formula & space group & case & method & remark & calculated band gap [eV] & lab value \\
\hline
hafnium dioxide & Pbca & - & DD-r2SCANH & - & 6.9 & HfO2 (phase not stated): band gap = 5.8 eV (approximate value) \\
Y₂FeCoGe₄ & C2 & biaxially strained by +2.25% in the (001) plane & DFT-HSE06 & - & 0.0 & - \\
LiY₂Cu₂ & P4/mbm & under an applied pressure of 2 GPa & HISS & - & 0.0 & - \\
Mn₁₂Ge₅ & R32 & - & DFT-PBEsol & doubtful & 0.0 & - \\
Ta₂Co₇ & C2/m & in the Hf₂Co₇ lattice & DFT-HSE06 & doubtful: it relaxed to a cell whose proportions differ from the given one's by over 8% & 0.0 & - \\
Ca6SbP5 & P31m & - & DFT-HSE06 & - & 0.8 & - \\
Cu₂Au₃Sb & Cmmm & - & DFT (LDA) & - & 0.0 & - \\
NbRuIrCu & Pmmm & biaxially strained by +2.4% in the (001) plane & revTPSS & - & 0.0 & - \\
CoFeAs & F4̄3m & - & DFT-r2SCAN & doubtful & 0.0 & - \\
cinnabar-type mercuric selenide & P3₂21 & - & GW (G0W0@PBE) & - & 1.4 & HgSe (F-43m): band gap = 0.0 eV (zero-gap material) \\
FeCo₂Pt₅ & Cmmm & - & HISS & - & 0.0 & - \\
EuHg & Pm3̄m & initial structure: Pnma & DFT-HSE06 & - & 0.0 & - \\
Zr₂TiVS₈ & P3̄m1 & under an applied pressure of 1 GPa & SCAN & - & 0.0 & - \\
NiIn₅ & P4/mmm & - & vdW-DF3-opt2 & - & 0.0 & - \\
MgVSe₂ & C2/m & - & Hartree-Fock & - & 9.4 & - \\
Ag₄Zn₂TiGeSe₈ & C2 & - & DFT-r2SCAN & - & 1.1 & - \\
SnPtS₄ & P4̄m2 & [001] axis strained uniaxially by +2% & DFT-HSE06 & - & 2.3 & - \\
CsCuSe & P6₃/mmc & - & QSGW & doubtful & 2.1 & - \\
CdZn₆Te₇ & R3m & - & DFT-HSE06 & - & 1.9 & - \\
SbNS₂Cl₆ & Immm & under an applied pressure of 8 GPa & DD-RSH-CAM & - & 2.6 & - \\
TaNbInC & P3̄m1 & - & r2SCAN+SOC & - & 0.0 & - \\
CsRbCu2F6 & I422 & - & DFT-r2SCAN & - & 0.0 & - \\
H₄MnO₂Cl₂ & C2/m & [001] axis strained uniaxially by +1.5% & DFT-HSE06 & not the ground state & 5.1 & - \\
Pb₃Si₂C₃ & Fmm2 & - & OFR2 & - & 0.0 & - \\
Ti₃C₂As & P6₃/mmc & biaxially strained by -2% in the (101̄0) plane & DFT-HSE06 & - & 0.0 & - \\
InGa2BAs4 & R3m & - & AM05 & - & 0.0 & - \\
CdSnS & P3m1 & - & HSEsol & - & 0.0 & - \\
HfZrVSe₆ & R3 & - & HSE06+D3(BJ) & - & 0.0 & - \\
Sn₂HfF₈ & C2/m & +1.5% (001) biaxial strain, out-of-plane dimension fixed & GW (G0W0@HSE06) & - & 7.0 & - \\
La₂OSeF₂ & R3̄m & under an applied pressure of 8 GPa & DFT-r2SCAN & - & 3.3 & - \\
Sr₂Lu₂O₅ & P4/mmm & - & DFT-HSE06 & - & 3.6 & - \\
Sr₂PtLi & R3m & in the Sr₂PtZn lattice & rMS-RPBEl & - & 0.0 & - \\